DFT results

Calculations on LaRuGe (P4/nmm, tetragonal) with DFT-r2SCAN yield an average net Bader charge per La atom of 1.28 e, an average net Bader charge per Ru atom of -0.68 e and an average net Bader charge per Ge atom of -0.60 e. Calculations on Sr3Pd3In (Cmcm, orthorhombic) with DFT-r2SCAN yield a C44 of 20.5 GPa, a C55 of 21.8 GPa and a C66 of 23.6 GPa. With r2SCAN+rVV10, we obtain for Ba5VN5 (C2/m) a minimum vanadium–nitrogen bond distance d_min of 1.81 angstrom and a minimum barium–nitrogen bond distance d_min of 2.51 angstrom. With r2SCAN+U, we obtain for K3USi2O8 (P-3m1, trigonal) an electron effective mass for density of states calculations of 7.2 m₀, an effective density of states at the conduction band edge at 300 K of 4.9e+20 cm⁻³, an energy of the next same-spin conduction band above the lowest conduction band of 0.03 eV, an energy offset to the CBM of the other spin channel of 0.16 eV, a mdh* of 29 m₀ and an effective density of states in the valence band at 300 K of 4e+21 cm⁻³. Calculations on BaLaO2Cl (P4mm, tetragonal) with DFT-r2SCAN yield a r2SCAN gap without SOC of 3.66 eV. Calculations on Ca4MgGa (C2/c) with DFT-r2SCAN yield a resistivity–mean free path product along the worst axis of 35.6 ×10⁻¹⁶ Ω m². With DFT-r2SCAN, we obtain for Y2Pt4Ga3 (Cmce, orthorhombic) a Fermi-level density of states g(EF) in the presence of SOC of 0.44 per eV per atom. Calculations on Ce2Np2N7 (Fd-3m, cubic) with DFT-r2SCAN yield a Ce 5d PDOS per atom integrated over occupied states of 1.6, a Ce 5d-band center vs. VBM (occupied states) of -2.71 eV, a Ce 4f PDOS per atom integrated over occupied states of 1.0, a Ce 4f-band center vs. VBM (occupied states) of -1.05 eV, a Np 6d PDOS per atom integrated over occupied states of 1.9 and a Np 6d-band center vs. VBM (occupied states) of -3.48 eV. With DFT-r2SCAN, we obtain for YMgNi17 (R3m, rhombohedral) a resistivity–mean free path product along the worst axis of 14.9 ×10⁻¹⁶ Ω m² and a spin polarization P of the electric current of 50 %. Calculations on C11H8Br3O7Re (P-1, triclinic) with r2SCAN+rVV10 yield a minimum hydrogen–oxygen bond distance d_min of 0.97 angstrom, a minimum hydrogen–carbon bond distance d_min of 1.08 angstrom, a minimum carbon–oxygen bond distance d_min of 1.16 angstrom, a smallest carbon–carbon separation d_min of 1.38 angstrom, a minimum rhenium–carbon bond distance d_min of 1.88 angstrom and a minimum carbon–bromine bond distance d_min of 1.90 angstrom. With DFT-r2SCAN, we obtain for LaPd4As2 (P42/mnm, tetragonal) a width of the hyperbolic region of 0.00 eV and a mean imaginary dielectric constant ε₂ due to interband transitions at wavelengths of 800 to 2500 nm of 31. With r2SCAN+rVV10, we obtain for SrHgGa2Cl8 (R-3, rhombohedral) a CBM effective mass of 0.96 m₀.